First-principles data

At the GFN1-xTB (tight binding) level, NbWMo2S8 (space group Cm) (at 6 GPa) shows a N(E) within ~0.4 eV of EF of 0.311 states/eV per atom.
According to rev-vdW-DF2, trigonal Ga2Tl2Se3Te (space group P3m1, no. 156) has a N(E) within ~0.4 eV of EF of 0.122 states/eV per atom.
According to r²SCAN, orthorhombic MoW2NbSi8 (space group Cmmm, no. 65) (remark: doubtful: the average over energy may be far from the value at the Fermi level itself, and can even change the other way) has a N(E) within ~0.4 eV of EF of 0.223 states/eV per atom.
According to PBE, hexagonal AlFe3YSi (space group P63/mmc, no. 194) has a N(E) within ~0.4 eV of EF of 0.767 states/eV per atom, a spin polarisation near the Fermi level of -39.32 % and a highest spin moment of any atom of 1.732 μ_B.